DFT results

Lu2BiO2(101) surface (I4/mmm), top layer a half layer of Bi, then O
functional: DFT (r2SCAN)
surface energy: 0.9 J/m²

ZnPtSbO6 (P-31c), (10-12) surface, ending in 2 O over 2 O and PtSb
functional: DFT (r2SCAN)
surface energy: 1.0 J/m²

CaWF5(11-1) surface (C2/c), top layer a half layer of W, then 2 F
functional: r2SCAN+U
surface energy: 0.8 J/m²

Pd(SO4)2(110) surface (C2/m), top layer O, then O and S
functional: r2SCAN+rVV10
surface energy: 0.1 J/m²

MgGa2TeO6(100) surface (C2/c), top layer Ga, then O
functional: DFT (r2SCAN)
surface energy: 1.0 J/m²

hexagonal Laves phase ScRu2(10-10) surface, top layer Sc2Ru, then 2 Ru
functional: DFT (r2SCAN)
surface energy: 2.4 J/m²

Y6As3PSe2 (C2/m), (11-2) surface, ending in Y6As3PSe2 over Y6As3PSe2
functional: DFT (r2SCAN)
surface energy: 0.7 J/m²

Ta2W(110) surface (I4/mmm), top layer Ta2W, then Ta2W
functional: DFT (r2SCAN)
surface energy: 2.9 J/m²

Cr6C2N(0001) surface (P-31m), top layer a half layer of N, then 2 Cr
functional: DFT (r2SCAN)
surface energy: 2.4 J/m²

TiMnSi2(100) surface (Pbam), top layer Ti3Si2, then 2 Si
functional: DFT (r2SCAN)
surface energy: 2.0 J/m²

CrB-type ZrPt(021) surface, top layer Pt, then Zr
functional: DFT (r2SCAN)
surface energy: 2.1 J/m²

Tl2Au2P2Se6(110) surface (C2/m), top layer Se, then Tl
functional: r2SCAN+rVV10
surface energy: 0.2 J/m²

SrAu2Al (Pnma), (101) surface, ending in Sr over Au
functional: DFT (r2SCAN)
surface energy: 0.9 J/m²

La3Y2ScTe6(11-2) surface (C2/m), top layer La3Y2ScTe6, then La3Y2ScTe6
functional: r2SCAN+rVV10
surface energy: 0.5 J/m²

Sr3Ga3Al(001) surface (C2/m), top layer SrGa, then SrGa and Sr
functional: DFT (r2SCAN)
surface energy: 0.8 J/m²

MnCu4Sn(110) surface (F-43m), top layer a half layer of Cu, then MnCu2Sn
functional: DFT (r2SCAN)
surface energy: 1.4 J/m²

Y3MgAgAu2Ga2 (Amm2), (010) surface, ending in half a plane of YMgAg over Ga
functional: DFT (r2SCAN)
surface energy: 1.3 J/m²

PuSb2 (Cmce), (001) surface, ending in Sb over Pu
functional: r2SCAN+rVV10
surface energy: 0.9 J/m²

Ba6NiPd (P-31c), (10-10) surface, ending in Ba4Pd over Ba4Ni2
functional: DFT (r2SCAN)
surface energy: 0.4 J/m²

Ruddlesden-Popper Ca4Ti3O10(010) surface, top layer 3 O, then 2 Ca
functional: DFT (r2SCAN)
surface energy: 1.1 J/m²

Sr2InGa2(010) surface (C2/m), top layer Sr2InGa2, then Sr2InGa2
functional: DFT (r2SCAN)
surface energy: 0.8 J/m²

orthorhombic CaZrO3(100) surface (Pnma), top layer 2 O, then CaO
functional: DFT (r2SCAN)
surface energy: 1.4 J/m²

PbO2(101) surface (Pnma), top layer O, then Pb
functional: DFT (r2SCAN)
surface energy: 0.5 J/m²

Ag2B2Se3S(001) surface (C2), top layer a half layer of S, then B
functional: DFT (r2SCAN)
surface energy: 0.4 J/m²

La2In (P-6m2), (11-20) surface, ending in La2In over La2In
functional: DFT (r2SCAN)
surface energy: 0.8 J/m²

Ti4C3O(01-18) surface (R-3m), top layer Ti4C3O, then Ti4C3O
functional: DFT (r2SCAN)
surface energy: 1.7 J/m²

tetragonal PbTiO3(100) surface (P4mm), top layer a half layer of PbO, then TiO2
functional: DFT (r2SCAN)
surface energy: 0.8 J/m²

CaBi2(010) surface (Cmcm), top layer Bi, then Ca
functional: r2SCAN+rVV10
surface energy: 0.5 J/m²

Ba2Ge2Te5(010) surface (Pna2_1), top layer Te, then GeTe, Te and Te
functional: r2SCAN+rVV10
surface energy: 0.5 J/m²

VTe4 (P4/mcc), (100) surface, ending in Te over Te and V
functional: r2SCAN+rVV10
surface energy: 0.4 J/m²

Sr6ScRu2O12(100) surface (C2/m), top layer a half layer of O, then O
functional: DFT (r2SCAN)
surface energy: 1.4 J/m²

Cu2MoO4(111) surface (Fddd), top layer a half layer of Cu, then CuO3
functional: DFT (r2SCAN)
surface energy: 0.2 J/m²